At the DFT (r2SCAN) level, CmSF (space group #129) shows a total magnetization of 0.00 μB per formula unit.